First-principles data

Calculations on Hf0.5Zr0.5O2:(Sc,P) in the polar Pca2₁ phase, on 3.12% and 3.12% of cation sites respectively (zero stress, one Hf15Zr15ScPO64 special quasirandom structure (SQS)) with r²SCAN+rVV10 yield a mean polar displacement of the anions from their fluorite sites of 0.256 Å.